* C on Si's site near the interface of SiO2 on the polar faces of 4H-SiC, 1.3 Å into the amorphous SiO2 from interface 2, the C face, (000-1), of 4H-SiC against SiO2, at a site bonded to 4 O: TASK (remark: one site in one model; a metastable level in HSE06; involves a charge that breaks a bond of the interface's own; the same calculation in HSE06 missed its lab check) Fermi level above the 4H-SiC VBM at which charge states 0 and -1 have equal formation energy 1.54 eV